{"compound": "step in which adsorbed CH2C(O)CHCO and adsorbed O react to give adsorbed CHC(O)CHCO and adsorbed OH on Ru(10-11)", "method": "rev-vdW-DF2", "C-H distance in the transition state (breaking bond) [Å]": 1.53, "H-O distance in the transition state (forming bond) [Å]": 1.16, "magnitude of the transition state's imaginary frequency (rigid slab) [cm-1]": 1212, "net Bader charge on the adsorbate in the transition state [e]": -2.01, "zero-point correction to the forward barrier [eV]": -0.17}
{"compound": "amorphous-phase InGaZnO4", "system": "Ga atom (with a share of the trapped electrons; neighbours O at 1.96, 2.05 and 2.11 Å; nearest metal Zn at 2.54 Å; 3.35 Å from the defect) at an O vacancy (charge 0; the missing O was bonded to 2 Ga and 1 Zn; nearest metals Ga at 1.1 Å, Zn at 2.1 Å, Ga at 2.8 Å, Ga at 3.0 Å and Ga at 3.2 Å)", "method": "LAK ΔSCF on r²SCAN geometries", "remark": "not checked against measurements; a learned potential made the glass", "core-level Ga 2p binding-energy shift (relative to its element's mean in the defect-free film) [eV]": -0.28}
{"compound": "hexagonal Ti", "space_group": "#194", "system": "random substitution of titanium by aluminum, N_defects/N_sites = 6.2/100", "method": "r²SCAN on PBEsol geometries", "rough share of the projected density of states at the Fermi level (on Ti) [%]": 100, "rough share of the projected density of states at the Fermi level (on Al) [%]": 0.0}
{"compound": "tetragonal BaTiO3", "space_group": "#99", "system": "silicon-for-oxygen substitution, 1b site, CN = 2 (Ti), d_avg = 2.05 Å", "method": "r²SCAN with HSE06 band edges", "remark": "the perfect host is probably unstable at 0 K; the host's gap is unsure", "transition level above valence band (+4/+2) [eV]": 2.84, "transition level below conduction band (+4/+2) [eV]": 0.47}
{"compound": "amorphous SiO2 bearing 4.1 OH per nm², with adsorbed C2H4", "system": "non-dissociative adsorption, θ = 0.69 nm⁻²", "method": "RPBE-D3//r²SCAN+rVV10", "remark": "the same calculation in r2SCAN+rVV10 missed its lab check; one small patch, and a learned potential made the glass; the surface is metastable, as it has a lower form; at best metastable, as a reacted form is lower in r2SCAN+rVV10", "adsorption energy (negative if bound) [eV]": -0.43}
{"compound": "gaseous MoCl4(PMe3)", "system": "name: tetrachloro(trimethylphosphine)molybdenum", "method": "ωB97X-D3(BJ)", "largest Cl-Mo-P angle [degrees]": 180}
{"compound": "the gas-phase dissociative ionization e⁻ + CH2Br2 → CHBr2⁺ + H + 2 e⁻", "method": "PBE0-D3(BJ)//ωB97X-D3(BJ)", "thermochemical threshold energy at 0 K [eV]": 12.07}
{"compound": "rhombohedral MoS2", "system": "titanium-for-molybdenum substitution, under the most favourable growth conditions for the dopant, Δμ_Ti = -3.15 eV and Δμ_Mo = -1.56 eV relative to the elemental phases", "method": "r²SCAN+rVV10 with HSE06 band edges", "remark": "not checked against measurements", "formation energy with Fermi level at valence band top (charge -1) [eV]": 1.31, "formation energy with Fermi level at valence band top (charge -2) [eV]": 2.07, "formation energy with Fermi level in mid gap [eV]": 0.59}
{"compound": "Cl at the Mo/TiN coincidence phase boundary, (110) plane of Mo against the N-terminated (111) plane of TiN", "system": "1 solute per 0.98 nm², 14:13 surface unit cell match, twist angle 0.8°, TiN strain 0.2% and -2.7%", "method": "r2SCAN", "remark": "this method missed its lab check; an idealized interface, with no sites tried inside the TiN; the fracture surfaces are metastable", "Rice-Wang change in the work of separation per solute atom (negative if embrittling) (solute on the TiN fracture surface) [eV]": -3.50, "change in the work of separation per area (solute on the TiN fracture surface) [J/m²]": -0.57}
{"compound": "I_Rh defect 2.3 Å beneath the Al/Rh-terminated (110) surface of RhAl", "method": "r²SCAN+rVV10 on rescaled rev-vdW-DF2 geometries", "remark": "the same calculation in rev-vdW-DF2 missed its lab check on pure metals; metastable, as a structure with a displaced host atom lies over 1 eV lower", "substitution energy (I taken from gaseous HI minus ½ H2, Rh returned to solid Rh) [eV]": 6.20, "segregation energy (from the like site 4.3 Å deep, negative if this site is favored) [eV]": -1.49}
{"compound": "bare Mo(110) surface", "system": "Mo(CO)6 adsorbed on a full inhibitor layer of trimethoxy(phenyl)silane (bound by SiPh(OMe)3 → SiC9H13O3* + ½ H2; 1.3 per nm²), less one molecule per cell,, in-plane cell area 1.54 nm²", "method": "transition-state theory on rev-vdW-DF2//r²SCAN+rVV10", "remark": "not checked against measurements; the adsorbed molecule has taken so much charge that it has all but reacted; with estimated vibrations", "Arrhenius activation energy of molecular desorption (250 °C) [eV]": 4.93, "log10 of the rate constant of molecular desorption in s⁻¹ (150 °C)": -38.2, "log10 of the rate constant of molecular desorption in s⁻¹ (250 °C)": -26.9, "log10 of the rate constant of molecular desorption in s⁻¹ (350 °C)": -19.3}
{"compound": "Hf0.5Zr0.5O2 with the monoclinic P21/c structure, La acceptors on 12.5% of the cation sublattice, O-site vacancies (3.12%) providing charge compensation", "system": "in-plane lattice fixed to the polar phase's (001) plane at 0% biaxial strain, most stable orientation of this phase, one Hf14Zr14La4O62 special quasirandom structure", "method": "r2SCAN", "remark": "not checked against measurements", "shortest edge of the pseudocubic cell [Å]": 5.125, "middle edge of the pseudocubic cell [Å]": 5.308, "longest edge of the pseudocubic cell [Å]": 5.366}